Crystal & Functional & Permanent electric dipole moment [D] & E_HOMO [eV] & Theoretical E_LUMO − E_HOMO [eV] & ZPE [kJ mol⁻¹] & Standard molar entropy at 298 K [J/(mol K)] & Harmonic IR peak position of the most intense band [cm-1] \\
\hline
gaseous GaEt3(OH2) & PBE0-D3(BJ) & 2.51 & -6.44 & 5.71 & 574.5 & 498 & 445 \\